First-principles data

Q: What does MACE-MPA-0 (machine-learned potential) give for Pd3Cu2 (R-3m)?
A: The formation energy is -0.04 eV/atom.

Task: estimate the rev-vdW-DF2 result for MnSeS (P3m1, #156) (1/1 superlattice).
Answer: formation energy -0.57 eV/atom

Q: What does PBEsol give for Cu2GeSSe2 (Cmc21)?
A: The formation energy is -0.25 eV/atom.

Q: What does HSE06 give for LaNiCu2 (R3m) (remark: doubtful: it includes the strain energy of another functional's geometry)?
A: The formation energy is -0.19 eV/atom.

Task: estimate the r2SCAN+rVV10 result for a 2D form of Ta2CSeTe (remark: doubtful: it includes the strain energy of another functional's geometry).
Answer: formation energy -0.69 eV/atom

Q: What does PBEsol give for Ga6N3P2As (Pm, #6)?
A: The formation energy is -0.29 eV/atom.

Q: What does PBEsol give for Nb6InSn (Pm-3, #200) (1/1 superlattice)?
A: The formation energy is -0.12 eV/atom.

Q: What does LDA give for Y2SnGe (Amm2) (3 + 3 superlattice) (remark: doubtful: it includes the strain energy of another functional's geometry)?
A: The formation energy is -0.88 eV/atom.

Task: estimate the r2SCAN result for WB4 (Immm, #71).
Answer: formation energy -0.12 eV/atom

Task: estimate the PBEsol result for Co8N (Fm-3m, #225).
Answer: formation energy 0.00 eV/atom

Task: estimate the HSE06 result for MgAgAs (P4/nmm, #129).
Answer: formation energy -0.37 eV/atom

Task: estimate the r2SCAN+rVV10 result for Ni2ZnHgGa2 (Pmmm, #47) (1/1 superlattice) (remark: doubtful: it includes the strain energy of another functional's geometry).
Answer: formation energy -0.15 eV/atom

Q: What does PBEsol give for AgAuAl2S4 (P3m1, #156) (2/2 superlattice)?
A: The formation energy is -0.67 eV/atom.

Q: What does MACE-MPA-0 (machine-learned potential) give for SrGeN (P4/nmm, #129)?
A: The formation energy is -0.60 eV/atom.

Q: What does vdW-DF give for NbMoN2 (P6_3/mmc, #194)?
A: The formation energy is -0.97 eV/atom.

Q: What does PET-OMAD-S (machine-learned potential) give for ZrSe (Cmcm, #63)?
A: The formation energy is -1.40 eV/atom.

Q: What does PBEsol give for ErIrSi3 (I4mm)?
A: The formation energy is -0.84 eV/atom.

Task: estimate the r2SCAN result for Rh2AlIn (Fm-3m, #225) (1/1 superlattice).
Answer: formation energy -0.75 eV/atom

Task: estimate the LDA result for La2Ni2SnSiN2 (P4mm, #99) (1/1 superlattice) (remark: doubtful: it includes the strain energy of another functional's geometry).
Answer: formation energy -1.07 eV/atom

Task: estimate the PBEsol result for TiNi2Si2 (I4/mmm).
Answer: formation energy -0.69 eV/atom

Q: What does PET-OMat-S (machine-learned potential) give for NbPtGe (Pnma)?
A: The formation energy is -0.55 eV/atom.

Task: estimate the rev-vdW-DF2 result for HfTiBr3Cl3 (P-31m, #162) (2/2 superlattice) (remark: doubtful).
Answer: formation energy -1.72 eV/atom

Q: What does LDA give for CuSiAsS (R3m, #160) (remark: doubtful: it includes the strain energy of another functional's geometry)?
A: The formation energy is -0.33 eV/atom.

Task: estimate the r2SCAN result for Hf2GaB (R3m, #160).
Answer: formation energy -0.46 eV/atom